Crystal; Symmetry; Functional; Result
BaAuNaTeSe; P2, monoclinic; DFT (PBEsol); "shear modulus (VRH average) 8.57 GPa; VRH Young's modulus 23.20 GPa; maximum zone-centre vibrational frequency of the computational cell 225.3 cm-1; energy of mixing ΔE_mix (reference states: NaAuBaSe₂ and NaAuBaTe₂, both in space group P2/c) 7.130 meV per atom; polycrystalline Poisson's ratio ν (Hill average) 0.354; v_L (polycrystal) 2.534 km/s"
In₄PBiSb₂; Amm2, orthorhombic; DFT (PBEsol); "shear modulus (VRH average) 19.20 GPa; VRH Young's modulus 50.28 GPa; polycrystalline Poisson's ratio ν (Hill average) 0.310; v_L (polycrystal) 3.423 km/s; shear sound speed (polycrystalline) 1.797 km/s; θ_D from elastic constants 186.7 K"